Compound & Method & Remark & log10 of an upper bound on the rate constant in s⁻¹ at 300 °C, in 100 Pa of N$_{2}$ \\
\hline
the gas-phase reaction Al(CH3)Br2 → Al(CH3)Br + Br & a collision-limit estimate on r2SCAN-D4//PBE0-D3(BJ) with Lindemann falloff & not checked against measurements & -21.4 \\